compound & case & functional & remark & result \\
\hline
gaseous Cu(acac)(thf) & name: (acetylacetonato)(tetrahydrofuran)copper & G0W0@ωB97X-D3(BJ)//ωB97X-D3(BJ) & not checked against measurements & electron binding energy of occupied level 31, numbered downward from the highest with degenerate levels taken together 24.4 eV; electron binding energy of occupied level 32, numbered downward from the highest with degenerate levels taken together 25.7 eV; electron binding energy of occupied level 33, numbered downward from the highest with degenerate levels taken together 30.5 eV; electron binding energy of occupied level 34, numbered downward from the highest with degenerate levels taken together 32.7 eV \\
gaseous CoCl2(thf) & name: dichloro(tetrahydrofuran)cobalt & G0W0@ωB97X-D3(BJ)//ωB97X-D3(BJ) & not checked against measurements & electron binding energy of occupied level 31, numbered downward from the highest with degenerate levels taken together 18.2 eV; electron binding energy of occupied level 32, numbered downward from the highest with degenerate levels taken together 18.4 eV; electron binding energy of occupied level 33, numbered downward from the highest with degenerate levels taken together 20.9 eV; electron binding energy of occupied level 34, numbered downward from the highest with degenerate levels taken together 20.9 eV; electron binding energy of occupied level 35, numbered downward from the highest with degenerate levels taken together 23.6 eV; electron binding energy of occupied level 36, numbered downward from the highest with degenerate levels taken together 24.9 eV \\